Calculated properties

Formula & Symmetry & Case & Method & Remark & Result & experimental value \\
\hline
CrMoO₆ & P1̄ & - & r2SCAN+rVV10 & - & shear modulus G 37 GPa; modulus of elasticity 89 GPa & - \\
LiC4 & R-3m & - & r2SCAN+rVV10 & - & magnetization M 0.00 μ_B/atom & - \\
TiGeO₄ & Cmmm & - & DD-r2SCANH with spin-orbit coupling & - & lowest direct band-to-band transition energy minus band gap in DD-r2SCANH 0.00 eV & - \\
Lu₂VN₂S₂ & I4₁/acd & - & r²SCAN & - & mean atomic volume 14.9 Å3/atom & - \\
Sc₂Pt₂SnTe & P4̄m2 & - & r2SCAN+rVV10 & - & bulk modulus B_0 120 GPa & - \\
NaBa2Y3Ag3Te9 & Cmcm & (010) surface & r²SCAN & - & surface formation energy 0.33 J/m^2 & - \\
(100) ordered Sr₀.₅Ca₀.₅O₂ surface & P2/c & - & r²SCAN & from the mean of two faces 0.4 eV apart & electron affinity χ from a semilocal functional 1.44 eV; ionisation energy I at the semilocal level 5.13 eV & - \\
(112) Pt₂ZnAl surface & I4/mmm & - & r²SCAN & - & r2SCAN energy change on adsorption of CO₂ without dissociation -0.31 eV & - \\
9R-silicon carbide & - & - & HSE & - & magnetization M 0.00 μ_B/atom & - \\
ScNi2P2 & I4/mmm & - & r²SCAN & - & formation enthalpy -1.01 eV per atom & - \\
Ge₇Si₈SeS₃₂ & P2 & - & r2SCANh & - & formation enthalpy -0.52 eV per atom & - \\
HfMo₆S₁₄I₄Br₂Cl₆ & C2/m & - & r2SCAN+D4 & - & formation enthalpy -0.87 eV per atom & - \\
KPtGa₄Ge₂ & R3̄m & - & r2SCAN+rVV10 & - & mean atomic volume 21.7 Å3/atom & - \\
Cu₂CdSiSe₄ & Pmn2₁ & - & r²SCAN & - & bulk modulus B_0 66 GPa & - \\
vanadium pentoxide & I4̄ & - & r2SCAN+rVV10 & - & density 3.76 g/cm^3; cohesive energy 5.90 eV per atom & V2O5 (Pmmn): density = 3.36 g/cm³ (293 K), cohesive energy = 5.56 eV per atom \\
IrCuGa2 & P4/mmm & (110) surface & r²SCAN & - & electron work function 4.77 eV & - \\
Ni₃Be & I4/mmm & - & r²SCAN & - & bulk modulus B_0 206 GPa & - \\
Ag3PbZn2O6 & C2/m & - & r2SCANh & - & calculated electronic band gap 0.00 eV & - \\
BaGa4Se7 & Pc & - & r2SCAN+rVV10 & - & density 5.12 g/cm^3; energy relative to competing phases 2 meV per atom; cohesive energy 3.80 eV per atom & - \\
SmZnAsO & R3̄m & - & HSEsol & 4f moments left out & magnetization M 0.00 μ_B/atom & - \\
GaGe₂Si₁₅Te₂ & C2/m & - & HSE & - & calculated E_g (direct) 1.51 eV & - \\
CaTaN₂ & Fd3̄m & - & r²SCAN & - & density 8.62 g/cm^3; energy relative to competing phases 35 meV per atom; cohesive energy 6.32 eV per atom; density of states at the Fermi level 0.22 per eV per atom & - \\
NaOH·H2O & P-1 & - & r2SCAN+rVV10 & - & mean atomic volume 8.3 Å3/atom & - \\
CaZrSb & P4/nmm & - & r2SCAN+rVV10 & - & density 5.29 g/cm^3; energy relative to competing phases 21 meV per atom; cohesive energy 4.59 eV per atom; density of states at the Fermi level 0.27 per eV per atom & - \\
Rb₂PaTaO₆ & Imma & - & derived from HSE06, and from the study of self-trapping (r2SCAN, with the carrier's self-interaction removed), with any spin-orbit correction & - & calculated electron polaron level relative to the valence band maximum, with any spin-orbit correction to E_g 2.57 eV & - \\
B₄AsP₃ & I4̄2m & - & r²SCAN & - & formation enthalpy -0.38 eV per atom & - \\
(101) Ru₅ZnAl₇ surface & P1̄ & - & r²SCAN & - & surface formation energy 2.04 J/m^2 & - \\
Th2Ta & I4/mcm & - & r²SCAN & - & formation enthalpy 0.29 eV per atom & - \\
(001) AcCo₂Si₂ surface & P4/nmm & - & r²SCAN & - & surface formation energy 1.33 J/m^2 & - \\
Pt3Sn & P63/mmc & - & r²SCAN & - & magnetization M 0.00 μ_B/atom & - \\
Y₇Ni₈TiOF₃₉ & P2 & - & r2SCAN+U & - & formation enthalpy -3.41 eV per atom & - \\
Hf₂Si₃ & P2/m & - & r²SCAN & - & magnetization M 0.00 μ_B/atom & - \\